Relaxed structures from a DFT study of these cases:
- a Ge dangling bond (backed by two Ge and one O) with B in place of the Ge near the interface of HfO2 on Ge(001)
- a Ge dangling bond (backed by two Ge and one O) near the interface of HfO2 on Ge(001)

They can include metastable forms and reference structures, such as a clean host or a free molecule. Learned potentials proposed many of the starting structures, and made any amorphous part.

A periodic cell (BGe87H3Hf37O86, charge -4), relaxed in r2SCAN:
214
Lattice="11.3521 0 0 0 11.3521 0 -0.0988 -0.4446 27.7928" pbc="T T T"
Ge 0.315 2.431 0.467
Ge 8.207 5.564 0.508
Ge 5.86 7.9 0.492
Ge 2.57 0.031 0.566
Ge 5.09 3.198 0.596
Ge 3.32 4.954 0.613
B 10.781 9.038 0.688
Ge 8.784 11.233 0.728
Ge 9.951 7.222 1.484
Ge 7.065 9.731 1.738
Ge 1.115 9.748 1.754
Ge 4.15 1.356 1.906
Ge 1.444 4.099 1.9
Ge 4.181 6.845 1.926
Ge 6.928 4.085 1.979
Ge 10.105 1.349 2.101
Ge 11.256 5.676 3.036
Ge 2.691 8.406 3.141
Ge 8.518 8.364 3.191
Ge 5.623 11.204 3.168
Ge 8.479 2.737 3.314
Ge 2.749 2.674 3.425
Ge 5.636 5.569 3.439
Ge 0.051 11.176 3.465
Ge 9.915 4.254 4.619
Ge 1.336 6.961 4.62
Ge 4.165 9.804 4.603
Ge 7.059 1.236 4.673
Ge 9.851 9.776 4.733
Ge 4.194 4.121 4.789
Ge 7.089 7.03 4.751
Ge 1.399 1.291 4.892
Ge 5.662 2.68 6.122
Ge 11.275 2.79 6.127
Ge 2.751 5.577 6.111
Ge 8.497 5.589 6.129
Ge 5.594 8.433 6.083
Ge 11.304 8.355 6.106
Ge 8.455 11.22 6.142
Ge 2.854 11.199 6.178
Ge 7.079 4.137 7.538
Ge 4.188 6.997 7.528
Ge 1.375 9.778 7.542
Ge 4.266 1.284 7.594
Ge 9.873 1.327 7.553
Ge 1.362 4.17 7.58
Ge 9.907 6.974 7.598
Ge 7.025 9.816 7.565
Ge 11.295 -0.136 8.922
Ge 2.836 2.756 8.945
Ge 5.611 5.551 8.918
Ge 5.685 -0.106 9.028
Ge 8.493 2.756 8.998
Ge -0.025 5.584 9.033
Ge 2.767 8.377 8.992
Ge 8.501 8.443 8.977
Ge 1.373 1.306 10.307
Ge 7.056 6.97 10.331
Ge 7.099 1.342 10.448
Ge 4.226 4.178 10.437
Ge 4.203 9.811 10.38
Ge 9.94 4.145 10.46
Ge 1.347 7.019 10.498
Ge 9.927 9.853 10.469
Ge 2.776 -0.087 11.739
Ge 5.623 8.37 11.748
Ge 0.032 2.673 11.829
Ge 8.505 5.626 11.796
Ge 8.581 0.013 11.874
Ge 5.691 2.766 11.851
Ge 2.748 5.57 11.859
Ge -0.009 8.465 11.962
Ge 7.042 9.911 13.075
Ge 4.148 1.353 13.167
Ge 4.181 6.979 13.238
Ge 7.299 4.031 13.264
Ge 1.352 4.148 13.305
Ge 10.022 1.352 13.45
Ge 9.906 6.996 13.355
Ge 1.471 9.931 13.356
Ge 5.888 5.649 14.317
Ge 5.505 -0.168 14.436
Ge 10.869 5.125 14.531
Ge 8.204 8.381 14.557
Ge 3.208 8.773 14.623
Ge 2.65 2.561 14.689
Ge 9.207 3.289 14.766
O 6.764 7.233 14.761
Ge 0.286 0.139 14.903
O 4.419 10.011 15.319
H 6.292 0.522 15.574
O 1.499 1.388 15.595
H 0.031 5.486 15.912
O 3.568 2.891 16.14
O 5.796 5.24 16.063
O 2.585 8.494 16.239
O 8 8.813 16.304
O 2.99 5.679 16.356
O 10.879 10.894 16.365
O 8.942 2.967 16.559
O 8.443 5.917 16.713
Hf 6.571 7.122 16.884
O -0.045 8.006 17.098
O 4.941 8.05 17.295
O 8.021 0.522 17.449
O 4.289 0.559 17.38
Hf 1.831 6.953 17.43
O 5.829 3.041 17.5
Hf 7.546 4.185 17.515
Hf 4.005 4.456 17.509
Hf 3.979 9.805 17.568
O 2.058 10.688 17.557
Hf 2.395 1.362 17.741
O 0.257 5.717 17.918
Hf 6.16 1.113 17.961
Hf 0.228 9.826 18.038
O 2.203 3.387 18.11
Hf 8.138 9.882 18.145
Hf 9.82 6.827 18.217
O 6.094 10.284 18.224
Hf 9.707 1.648 18.398
O 5.861 5.622 18.413
O 0.478 1.259 18.604
O 7.655 7.707 18.551
O 9.821 11.008 18.817
O 2.841 5.728 18.877
O 1.914 8.388 18.885
O 8.046 2.702 19.046
O 10.468 3.532 18.984
O 8.339 5.242 19.021
O 9.847 8.74 18.983
Hf 0.907 4.341 19.273
O 3.957 9.94 19.595
O 2.85 1.173 19.79
O 5.743 0.987 19.879
O 4.257 3.77 19.886
Hf 6.81 6.448 19.966
O 10.26 6.266 20.11
O 7.766 10.221 20.147
O 0.549 10.272 20.061
Hf 9.105 4.018 20.507
O 5.991 8.182 20.532
Hf 5.753 10.262 20.595
Hf 0.941 0.933 20.732
O 10.118 1.518 20.684
Hf 2.426 9.122 20.743
O 1.231 2.955 20.815
Hf 3.417 5.455 20.836
Hf 4.415 2.097 20.911
Hf 9.66 10.218 20.865
O 1.304 5.505 20.978
O 3.374 7.389 21.307
O 7.873 5.436 21.367
O 5.379 5.787 21.488
O 10.508 4.365 21.906
Hf 10.946 6.67 21.94
O 9.494 8.477 21.882
O 4.2 9.576 22.033
O 2.004 10.856 21.995
O 8.129 3.026 22.089
O 0.881 8.296 22.054
O 10.864 -0.264 22.322
O 5.446 0.34 22.264
O 8.357 0.085 22.422
Hf 5.166 7.776 22.419
O 3.202 1.755 22.477
O 3.036 4.409 22.537
O 5.342 3.124 22.562
Hf 0.996 3.943 22.613
Hf 9.576 1.657 22.736
Hf 6.779 4.494 22.785
O 6.748 9.214 22.779
O 0.34 2.001 23.211
Hf 3.653 -0.121 23.307
O 9.552 6.421 23.426
O 6.761 6.725 23.372
Hf 0.643 9.798 23.412
O 0.764 5.809 23.53
Hf 8.386 8.168 23.673
Hf 6.802 -0.234 23.805
Hf 3.786 3.225 23.987
O 2.51 9.744 24.197
O 4.561 7.467 24.32
O 9.594 3.373 24.438
O 10.394 8.954 24.412
O 1.758 3.652 24.64
O 9.649 0.861 24.675
O 7.359 4.635 24.689
O 5.01 10.481 24.663
O 7.098 1.523 24.831
O 4.843 4.716 24.797
O 2.996 1.372 24.887
O 8.073 9.876 24.91
O 0.444 -0.302 25.132
Hf 1.005 1.669 25.148
Hf 9.317 5.356 25.111
Hf 6.062 6.294 25.297
Hf 1.421 5.763 25.473
O 8.11 7.026 25.485
Hf 3.644 8.839 25.602
Hf 9.861 10.467 25.645
Hf 8.647 2.267 25.8
O 2.143 7.553 25.809
O 10.975 5.713 26.173
O 10.962 2.315 26.607
O 5.225 7.814 26.642
O 2.611 4.882 26.828
O 8.637 4.085 26.933
O 8.705 0.395 27.005
H 5.437 2.369 26.966
O 3.346 10.02 27.176
O 1.489 0.897 27.508
O 6.66 6 27.542
O 10.003 9.493 27.679

A periodic cell (BGe87H3Hf37O86, charge -3, net moment 1 μB), relaxed in r2SCAN:
214
Lattice="11.3521 0 0 0 11.3521 0 -0.0988 -0.4446 27.7928" pbc="T T T"
Ge 0.376 2.428 0.498
Ge 5.836 7.974 0.549
Ge 8.534 0.291 0.556
Ge 8.187 5.581 0.571
Ge 2.554 11.283 0.632
Ge 5.071 3.199 0.703
Ge 3.287 4.992 0.686
B 11.318 8.302 0.88
Ge 9.952 7.075 1.671
Ge 7.085 9.868 1.676
Ge 1.115 9.649 1.81
Ge 4.126 1.302 1.952
Ge 10.021 1.416 2.047
Ge 1.449 4.074 1.979
Ge 6.933 4.096 2.038
Ge 4.173 6.884 1.976
Ge 11.225 5.542 3.192
Ge 2.727 8.421 3.239
Ge 8.482 8.418 3.18
Ge 5.627 11.182 3.216
Ge 8.486 2.763 3.385
Ge 11.321 11.185 3.379
Ge 2.756 2.647 3.471
Ge 5.627 5.584 3.469
Ge 1.341 6.936 4.64
Ge 7.05 1.242 4.686
Ge 7.082 7.06 4.749
Ge 4.199 9.793 4.694
Ge 9.843 9.785 4.726
Ge 4.198 4.113 4.811
Ge 9.897 4.19 4.782
Ge 1.343 1.242 4.854
Ge 5.662 2.681 6.144
Ge 2.753 5.564 6.133
Ge 11.304 8.358 6.098
Ge 8.453 11.218 6.142
Ge 11.289 2.726 6.201
Ge 8.485 5.627 6.176
Ge 5.631 8.432 6.161
Ge 2.832 11.205 6.187
Ge 7.066 4.146 7.548
Ge 4.183 6.984 7.545
Ge 1.371 9.768 7.547
Ge 4.252 1.292 7.598
Ge 9.862 1.288 7.585
Ge 1.379 4.158 7.597
Ge 9.92 7 7.614
Ge 7.06 9.829 7.596
Ge 5.621 5.568 8.947
Ge 5.678 -0.104 9.021
Ge 11.317 -0.144 8.957
Ge 2.842 2.757 8.983
Ge 8.493 2.764 8.994
Ge -0.015 5.578 9.025
Ge 2.773 8.372 8.994
Ge 8.532 8.465 9.011
Ge 1.391 1.3 10.325
Ge 7.073 7 10.322
Ge 7.097 1.342 10.425
Ge 9.952 4.137 10.442
Ge 4.229 4.19 10.448
Ge 4.214 9.8 10.366
Ge 1.357 7.005 10.487
Ge 9.954 9.853 10.504
Ge 2.803 -0.097 11.73
Ge 8.534 5.664 11.748
Ge 5.648 8.383 11.747
Ge 0.043 2.665 11.83
Ge 5.687 2.761 11.824
Ge 8.604 0.033 11.871
Ge 2.762 5.578 11.881
Ge 0.029 8.465 11.98
Ge 4.158 1.35 13.142
Ge 7.274 4.099 13.149
Ge 7.065 9.928 13.057
Ge 4.216 6.993 13.237
Ge 1.345 4.142 13.303
Ge 9.913 7 13.344
Ge 1.497 9.955 13.359
Ge 10.047 1.342 13.456
Ge 5.914 5.669 14.332
Ge 5.558 -0.126 14.427
Ge 10.833 5.095 14.532
Ge 8.228 8.397 14.526
Ge 9.123 3.307 14.601
Ge 3.248 8.793 14.603
Ge 2.667 2.561 14.665
O 6.813 7.233 14.736
Ge 0.321 0.133 14.942
O 4.471 10.032 15.268
H 6.343 0.592 15.541
O 1.529 1.398 15.581
O 3.693 2.848 16.032
H 11.289 5.331 15.96
O 5.89 5.243 16.062
O 3.103 5.558 16.229
O 2.707 8.429 16.208
O 8.04 8.819 16.25
O 8.713 3.049 16.306
O 11.003 10.757 16.38
O 8.528 5.946 16.71
Hf 6.685 7.141 16.888
O 0.202 7.799 16.909
O 5.017 8.001 17.307
Hf 4.124 4.361 17.45
Hf 2.005 6.803 17.353
O 2.232 10.664 17.404
O 8.264 0.524 17.525
O 4.398 0.643 17.456
O 5.878 3.026 17.466
Hf 7.584 4.208 17.531
Hf 4.18 9.808 17.538
Hf 2.503 1.291 17.738
O 6.212 10.347 17.827
O 0.38 5.622 17.942
Hf 0.53 9.58 17.897
Hf 6.321 1.126 18.014
O 2.293 3.313 18.021
Hf 9.963 6.796 18.114
Hf 8.266 9.887 18.122
O 6.011 5.597 18.413
O 9.979 8.823 18.432
O 0.484 1.24 18.602
Hf 9.753 1.551 18.649
O 7.731 7.736 18.565
O 3.028 5.65 18.78
O 2.071 8.273 18.792
O 10.457 3.519 18.934
O 7.994 2.683 19.003
O 8.498 5.24 19.044
Hf 0.958 4.162 19.219
O 9.771 -0.306 19.379
O 4.077 9.887 19.585
O 2.862 1.098 19.792
O 4.311 3.666 19.822
O 0.905 10.214 19.836
O 5.789 0.879 19.905
Hf 6.926 6.465 19.966
O 10.359 6.65 20.056
O 7.593 10.086 20.055
Hf 9.11 3.927 20.535
Hf 0.914 0.797 20.641
O 5.97 8.117 20.569
Hf 2.46 9.075 20.692
O 9.981 1.846 20.795
O 1.206 2.826 20.823
O 1.375 5.389 20.848
Hf 3.48 5.38 20.757
Hf 5.714 10.207 20.771
Hf 4.43 2.027 20.895
Hf 9.232 10.317 21.198
O 3.364 7.299 21.296
O 7.92 5.42 21.387
O 5.418 5.74 21.465
O 10.543 4.491 21.818
Hf 10.913 6.694 21.936
O 9.366 8.469 21.936
O 0.859 8.336 22.033
O 1.98 10.843 22.004
O 4.109 9.499 22.093
O 10.843 -0.163 22.182
O 8.099 3.06 22.181
O 5.387 0.291 22.321
O 8.224 0.175 22.424
Hf 5.112 7.695 22.412
O 3.217 1.722 22.489
O 5.368 3.12 22.463
Hf 1.066 3.962 22.55
O 3.098 4.333 22.457
O 6.693 9.248 22.73
Hf 6.737 4.524 22.774
Hf 9.554 1.814 22.891
O 0.221 2.174 23.345
Hf 3.584 -0.132 23.357
O 6.729 6.681 23.409
Hf 0.606 9.857 23.356
O 0.829 5.81 23.466
O 9.549 6.418 23.476
Hf 8.306 8.105 23.726
Hf 6.709 -0.194 23.924
Hf 3.882 3.155 23.96
O 10.332 9.03 24.345
O 2.372 9.827 24.322
O 4.575 7.482 24.351
O 9.443 3.313 24.497
O 1.886 3.676 24.585
O 8.916 0.899 24.727
O 6.391 1.688 24.736
O 4.95 10.411 24.688
O 7.282 4.507 24.756
O 4.822 4.739 24.75
O 0.195 -0.04 24.922
O 3.047 1.357 24.915
O 7.903 9.79 24.935
Hf 1.077 1.78 25.194
Hf 9.316 5.301 25.152
Hf 1.466 5.715 25.44
Hf 6.014 6.284 25.357
O 8.058 6.946 25.512
Hf 9.713 10.554 25.493
Hf 3.616 8.833 25.619
Hf 7.938 2.486 25.698
O 2.161 7.505 25.768
O 11.005 5.649 26.099
O 11.235 2.496 26.653
O 5.166 7.777 26.686
O 8.558 4.185 26.94
O 2.608 4.853 26.876
H 5.389 2.429 27.047
O 3.366 9.951 27.246
O 7.9 1.145 27.252
O 9.63 10.273 27.403
O 1.471 0.777 27.581
O 6.653 6.063 27.65

A periodic cell (BGe87H3Hf37O86, charge -2), relaxed in r2SCAN:
214
Lattice="11.3521 0 0 0 11.3521 0 -0.0988 -0.4446 27.7928" pbc="T T T"
Ge 0.259 2.383 0.477
Ge 8.125 5.512 0.517
Ge 5.784 7.867 0.491
Ge 5.022 3.141 0.598
Ge 3.229 4.907 0.637
Ge 2.515 11.325 0.581
B 10.744 8.947 0.725
Ge 8.748 11.142 0.754
Ge 9.877 7.116 1.533
Ge 6.997 9.674 1.742
Ge 1.097 9.68 1.769
Ge 4.099 1.298 1.909
Ge 1.38 4.034 1.937
Ge 4.123 6.801 1.926
Ge 6.861 4.028 1.976
Ge 10.041 1.304 2.093
Ge 11.225 5.62 3.084
Ge 8.472 8.336 3.217
Ge 2.665 8.356 3.162
Ge 5.596 11.179 3.179
Ge 8.427 2.701 3.312
Ge 2.719 2.624 3.438
Ge 5.596 5.534 3.429
Ge 0.006 11.142 3.45
Ge 9.864 4.201 4.64
Ge 1.309 6.927 4.632
Ge 4.144 9.769 4.612
Ge 7.022 1.214 4.675
Ge 7.049 6.989 4.741
Ge 9.825 9.754 4.736
Ge 4.164 4.09 4.784
Ge 1.366 1.237 4.877
Ge 5.65 2.68 6.118
Ge 11.279 2.77 6.12
Ge 2.754 5.568 6.103
Ge 8.491 5.594 6.137
Ge 5.608 8.434 6.091
Ge 11.304 8.358 6.1
Ge 8.454 11.225 6.124
Ge 2.853 11.193 6.178
Ge 9.865 1.326 7.541
Ge 7.064 4.143 7.527
Ge 4.182 7.001 7.515
Ge 1.376 9.774 7.541
Ge 7.041 9.834 7.549
Ge 4.264 1.291 7.589
Ge 1.375 4.168 7.56
Ge 9.915 6.987 7.589
Ge -0.015 -0.093 8.919
Ge 2.857 2.784 8.946
Ge 5.642 5.602 8.913
Ge 5.701 -0.09 9.002
Ge 8.509 2.788 8.976
Ge 0.011 5.603 8.995
Ge 2.798 8.403 8.987
Ge 8.533 8.488 8.961
Ge 1.42 1.333 10.305
Ge 7.076 7.045 10.299
Ge 7.113 1.364 10.404
Ge 4.242 4.228 10.415
Ge 9.979 4.175 10.411
Ge 4.239 9.84 10.368
Ge 1.376 7.029 10.471
Ge 9.956 9.892 10.455
Ge 2.854 -0.028 11.728
Ge 8.577 5.732 11.693
Ge 8.617 0.068 11.85
Ge 0.081 2.715 11.793
Ge 5.711 2.809 11.789
Ge 5.674 8.431 11.754
Ge 2.802 5.628 11.875
Ge 0.059 8.523 11.931
Ge 7.325 4.154 13.072
Ge 7.084 9.983 13.075
Ge 4.206 1.428 13.167
Ge 1.383 4.179 13.283
Ge 4.245 7.047 13.262
Ge 9.941 7.064 13.303
Ge 1.549 9.987 13.319
Ge 10.082 1.392 13.398
Ge 5.997 5.726 14.278
Ge 5.576 -0.072 14.457
Ge 9.149 3.358 14.536
Ge 10.859 5.15 14.47
Ge 8.289 8.476 14.54
Ge 3.28 8.864 14.642
Ge 2.694 2.62 14.705
O 6.857 7.315 14.715
Ge 0.366 0.185 14.848
O 4.44 10.145 15.312
H 6.358 0.605 15.598
O 1.551 1.427 15.563
H -0.037 5.416 15.89
O 5.985 5.26 16.003
O 3.57 2.894 16.192
O 8.677 3.103 16.234
O 2.651 8.531 16.23
O 8.079 8.899 16.283
O 11.01 10.831 16.268
O 3.125 5.708 16.377
O 8.549 6.031 16.667
Hf 6.654 7.188 16.843
O 0.052 7.997 17.038
O 5.075 8.208 17.201
Hf 7.522 4.249 17.415
Hf 1.931 6.974 17.406
O 8.128 0.568 17.537
O 4.407 0.65 17.503
O 2.169 10.748 17.532
O 5.802 3.117 17.552
Hf 4.026 4.452 17.593
Hf 4.096 9.907 17.649
Hf 2.479 1.415 17.759
O 0.343 5.702 17.804
Hf 0.371 9.814 17.943
Hf 6.303 1.238 18.117
Hf 9.915 6.756 18.136
O 2.225 3.419 18.17
Hf 8.18 9.899 18.151
O 6.206 10.387 18.327
O 5.848 5.721 18.356
O 7.688 7.785 18.531
O 0.534 1.249 18.617
Hf 9.775 1.573 18.59
O 9.965 10.873 18.719
O 2.051 8.431 18.832
O 8.029 2.742 18.941
O 10.476 3.525 18.892
O 8.337 5.296 18.938
O 2.854 5.749 18.913
O 10.015 8.584 19.033
Hf 0.88 4.409 19.286
O 4.065 9.992 19.664
O 2.882 1.188 19.831
Hf 6.82 6.52 19.919
O 5.856 1.029 20.024
O 4.283 3.765 19.952
O 10.377 6.033 20.033
O 0.668 10.267 19.999
O 7.969 10.209 20.214
Hf 9.125 4.098 20.422
O 6.008 8.232 20.536
O 10.067 1.541 20.638
Hf 0.999 0.953 20.721
Hf 2.484 9.155 20.728
Hf 9.907 9.86 20.707
Hf 5.908 10.307 20.734
O 1.197 2.964 20.793
Hf 3.422 5.446 20.874
Hf 4.44 2.095 21.013
O 1.322 5.485 21.02
O 7.919 5.541 21.301
O 3.356 7.397 21.314
O 5.395 5.814 21.45
O 9.404 8.26 21.833
O 10.488 4.336 21.919
Hf 10.894 6.583 21.945
O 0.749 8.313 21.94
O 8.102 3.114 21.977
O 1.935 10.862 22.027
O 4.17 9.594 22.068
O 10.691 10.954 22.258
O 5.341 0.377 22.373
Hf 5.136 7.808 22.406
O 3.133 1.783 22.505
O 8.045 0.378 22.58
Hf 0.986 3.915 22.606
O 3.027 4.438 22.602
Hf 9.462 1.675 22.698
O 5.321 3.179 22.655
Hf 6.799 4.546 22.69
O 6.71 9.292 22.741
O 0.286 1.944 23.169
Hf 3.566 -0.125 23.356
O 6.716 6.758 23.355
Hf 0.577 9.758 23.378
O 0.721 5.799 23.522
O 9.499 6.353 23.455
Hf 8.336 8.125 23.662
Hf 6.707 -0.206 23.95
Hf 3.744 3.245 24.06
O 2.433 9.663 24.173
O 4.514 7.451 24.303
O 9.443 3.314 24.425
O 10.331 8.906 24.376
O 1.672 3.624 24.64
O 7.226 4.651 24.624
O 9.589 0.825 24.678
O 4.888 10.442 24.724
O 2.906 1.35 24.913
O 8.02 9.835 24.912
O 4.672 4.717 25.017
O 0.387 -0.343 25.1
O 6.964 1.474 25.101
Hf 0.914 1.643 25.106
Hf 9.206 5.316 25.126
Hf 5.972 6.274 25.285
Hf 1.332 5.722 25.485
O 8.037 6.999 25.491
Hf 3.572 8.8 25.596
Hf 9.815 10.426 25.621
O 2.091 7.489 25.843
Hf 8.613 2.196 25.856
O 10.874 5.69 26.16
O 10.903 2.272 26.623
O 5.158 7.785 26.648
O 8.538 4.049 26.929
O 2.401 4.789 26.903
O 8.706 0.28 27.036
H 5.374 2.301 26.978
O 3.273 9.967 27.186
O 1.405 0.819 27.553
O 6.609 5.985 27.569
O 9.97 9.384 27.727

A periodic cell (BGe87H3Hf37O86), relaxed in r2SCAN:
214
Lattice="11.3521 0 0 0 11.3521 0 -0.0988 -0.4446 27.7928" pbc="T T T"
Ge 0.31 2.411 0.48
Ge 8.181 5.541 0.527
Ge 5.836 7.903 0.494
Ge 2.568 -0.006 0.609
Ge 5.093 3.184 0.612
Ge 3.272 4.943 0.603
B 10.79 8.991 0.782
Ge 8.797 11.185 0.781
Ge 9.935 7.136 1.542
Ge 7.048 9.716 1.738
Ge 1.155 9.74 1.829
Ge 4.156 1.336 1.907
Ge 1.433 4.071 1.926
Ge 4.159 6.846 1.909
Ge 6.924 4.071 1.996
Ge 10.092 1.361 2.104
Ge 11.276 5.638 3.095
Ge 2.714 8.382 3.197
Ge 8.513 8.374 3.224
Ge 5.642 11.214 3.182
Ge 8.469 2.73 3.345
Ge 2.764 2.657 3.427
Ge 5.624 5.57 3.425
Ge 0.035 11.193 3.484
Ge 1.346 6.952 4.644
Ge 4.2 9.809 4.629
Ge 7.056 1.243 4.684
Ge 9.915 4.234 4.661
Ge 7.084 7.02 4.734
Ge 9.856 9.79 4.748
Ge 4.197 4.118 4.776
Ge 1.419 1.285 4.881
Ge 5.664 2.697 6.12
Ge 11.307 2.785 6.142
Ge 2.775 5.576 6.109
Ge 8.507 5.612 6.144
Ge 5.638 8.443 6.108
Ge 11.317 8.372 6.107
Ge 8.467 11.237 6.141
Ge 2.874 11.211 6.193
Ge 9.881 1.341 7.539
Ge 7.075 4.155 7.522
Ge 4.201 7.002 7.512
Ge 1.39 9.787 7.534
Ge 4.289 1.312 7.598
Ge 1.399 4.191 7.572
Ge 9.925 7.009 7.593
Ge 7.068 9.845 7.565
Ge -0.024 -0.105 8.918
Ge 5.635 5.588 8.919
Ge 5.71 -0.091 9.015
Ge 2.849 2.773 8.966
Ge 8.504 2.786 8.967
Ge 0.001 5.606 9.004
Ge 2.799 8.395 8.969
Ge 8.521 8.471 8.995
Ge 1.401 1.32 10.3
Ge 7.059 7.024 10.316
Ge 4.24 9.819 10.34
Ge 7.134 1.364 10.408
Ge 4.241 4.22 10.422
Ge 9.955 4.176 10.398
Ge 1.379 7.04 10.46
Ge 9.957 9.892 10.464
Ge 2.831 -0.079 11.688
Ge 8.533 5.687 11.718
Ge 0.033 2.701 11.77
Ge 5.695 2.774 11.792
Ge 5.633 8.398 11.758
Ge 8.61 0.044 11.883
Ge 2.759 5.596 11.871
Ge 0.028 8.496 11.954
Ge 4.168 1.371 13.106
Ge 7.281 4.12 13.107
Ge 7.056 9.944 13.065
Ge 1.331 4.145 13.255
Ge 4.193 7.015 13.259
Ge 9.914 7.025 13.312
Ge 1.535 9.976 13.304
Ge 10.095 1.385 13.417
Ge 5.912 5.678 14.293
Ge 5.519 -0.12 14.429
Ge 10.835 5.118 14.494
Ge 8.227 8.402 14.517
Ge 2.702 2.613 14.614
Ge 9.124 3.332 14.566
O 6.805 7.258 14.702
Ge 3.208 8.801 14.657
Ge 0.423 0.198 14.875
O 4.392 10.083 15.267
H 6.303 0.576 15.554
O 1.639 1.424 15.569
O 3.847 3.23 15.732
H 11.289 5.389 15.915
O 5.889 5.267 16.023
O 8.074 8.868 16.24
O 8.68 3.079 16.261
O 3.041 5.797 16.273
O 2.578 8.541 16.251
O 11.056 10.813 16.263
O 8.502 5.995 16.669
Hf 6.635 7.167 16.847
O -0.016 7.951 17.044
O 5.023 8.152 17.176
Hf 4.059 4.5 17.359
Hf 1.862 6.946 17.422
O 8.09 0.595 17.545
O 4.343 0.665 17.453
O 5.795 3.098 17.523
Hf 7.511 4.224 17.454
Hf 4.108 9.88 17.612
O 2.14 10.665 17.605
O 2.34 3.324 17.915
O 0.3 5.663 17.887
Hf 2.413 1.275 17.977
Hf 0.316 9.759 17.97
Hf 6.237 1.214 18.092
Hf 8.15 9.908 18.116
Hf 9.87 6.754 18.182
O 6.168 10.376 18.161
O 5.848 5.702 18.349
O 7.662 7.789 18.521
Hf 9.73 1.588 18.617
O 0.49 1.303 18.675
O 9.938 10.887 18.677
O 2.863 5.649 18.818
O 10.471 3.535 18.931
O 1.935 8.366 18.884
O 8.021 2.768 18.981
O 8.317 5.307 18.951
O 9.98 8.615 19.044
Hf 0.998 4.227 19.161
O 4.072 9.92 19.632
O 2.846 1.088 19.939
Hf 6.797 6.511 19.927
O 5.803 0.966 20
O 4.238 3.701 20.003
O 0.618 10.29 20.026
O 10.248 6.129 20.099
O 7.9 10.23 20.163
Hf 9.13 4.149 20.446
O 6.011 8.222 20.562
O 10.033 1.465 20.668
Hf 2.461 9.14 20.726
Hf 9.841 9.927 20.709
O 1.202 2.914 20.765
Hf 3.409 5.419 20.815
Hf 5.864 10.287 20.772
Hf 0.887 0.906 20.896
O 1.306 5.409 20.895
Hf 4.436 2.06 21.052
O 7.875 5.538 21.321
O 3.348 7.38 21.276
O 5.372 5.798 21.446
O 10.481 4.36 21.942
Hf 10.895 6.613 21.94
O 9.414 8.335 21.86
O 8.099 3.12 21.998
O 0.793 8.29 21.959
O 4.153 9.581 22.073
O 1.928 10.832 22.08
O 10.727 10.948 22.271
O 5.336 0.361 22.394
Hf 5.102 7.778 22.409
O 3.121 1.773 22.542
Hf 0.99 3.931 22.545
O 8.068 0.336 22.593
O 3.027 4.452 22.581
Hf 9.429 1.689 22.718
O 5.314 3.146 22.683
Hf 6.769 4.537 22.707
O 6.688 9.287 22.763
O 0.292 1.917 23.063
Hf 3.556 -0.135 23.395
O 9.501 6.383 23.443
O 6.702 6.751 23.361
Hf 0.587 9.716 23.399
O 0.76 5.823 23.485
Hf 8.326 8.143 23.666
Hf 6.703 -0.213 23.967
Hf 3.715 3.256 24.052
O 2.44 9.642 24.211
O 4.512 7.455 24.322
O 9.486 3.321 24.438
O 10.332 8.898 24.406
O 1.628 3.619 24.594
O 7.252 4.647 24.635
O 9.654 0.856 24.696
O 4.888 10.453 24.757
O 2.853 1.347 24.929
O 8.034 9.855 24.923
Hf 0.865 1.648 25.047
O 4.69 4.722 24.988
O 0.406 -0.356 25.111
O 7.023 1.473 25.099
Hf 9.222 5.337 25.105
Hf 5.986 6.276 25.283
Hf 1.345 5.717 25.451
O 8.043 7.006 25.49
Hf 3.578 8.788 25.626
Hf 9.836 10.432 25.628
Hf 8.649 2.219 25.872
O 2.109 7.468 25.884
O 10.895 5.695 26.141
O 10.938 2.28 26.637
O 5.198 7.793 26.656
O 8.576 4.075 26.945
O 2.439 4.741 26.858
H 5.471 2.335 27.002
O 8.746 0.292 27.056
O 3.306 9.949 27.237
O 1.427 0.809 27.604
O 6.659 6.012 27.607
O 10.022 9.407 27.773
